Simulation summary

- monoclinic Al$_4$As$_4$GaInSb$_2$ (C2/m): mBEEF density of states within about 0.4 eV of the Fermi energy 0.408 states/eV per atom
- orthorhombic CuPt (Pmma): optB88-vdW density of states within about 0.4 eV of the Fermi energy 0.984 states/eV per atom
- Ta2Sn2S7Se (P3m1), at 1 GPa: PBEsol density of states within about 0.4 eV of the Fermi energy 0.328 states/eV per atom
- cubic NiReSn (P$\bar{4}$3m), P = 20 GPa: r2SCAN density of states within about 0.4 eV of the Fermi energy 0.748 states/eV per atom, spin polarization P close to the Fermi level 11.82 %, largest local magnetic moment (spin contribution) 0.577 μ_B
- tetragonal HfMoO$_9$Ti (P4mm), in the TiMoIrO$_9$ lattice: HSE06 (remark: doubtful: it relaxed to a cell whose proportions differ from the given one's by over 8%) density of states within about 0.4 eV of the Fermi energy 0.067 states/eV per atom, spin polarization P close to the Fermi level -94.39 %, largest local magnetic moment (spin contribution) 1.700 μ_B
- monoclinic Nb$_2$O$_6$Sc (P2$_1$): r2SCAN density of states within about 0.4 eV of the Fermi energy 0.378 states/eV per atom
- cubic bismuth iridate (Bi$_2$Ir$_2$O$_7$) (Fd$\bar{3}$m), uniaxial strain ∥ [111]: +1.6%: optB88-vdW density of states within about 0.4 eV of the Fermi energy 0.352 states/eV per atom
- ζ-FeZn$_{13}$: r2SCAN density of states within about 0.4 eV of the Fermi energy 0.269 states/eV per atom
- tetragonal AlAs$_4$In$_5$P$_2$ (P4mm), [110] axis strained by +2%, remaining dimensions unchanged: PBEsol density of states within about 0.4 eV of the Fermi energy 0.465 states/eV per atom, E$_{strain}$ 3.600 meV/atom, uniaxial stress σ (positive in tension) 2.699 GPa
- KFeO3 (Pm-3m), spins 120° spiral: LDA density of states within about 0.4 eV of the Fermi energy 0.674 states/eV per atom, largest local magnetic moment (spin contribution) 1.889 μ_B, ΔE vs. the FM-start solution 93.84 meV per Fe atom
- W2MoCo2Ni7 (C2/m): HSE12s density of states within about 0.4 eV of the Fermi energy 0.661 states/eV per atom
- orthorhombic MoNbS$_8$Zr$_2$ (Imm2): rVV10 density of states within about 0.4 eV of the Fermi energy 0.351 states/eV per atom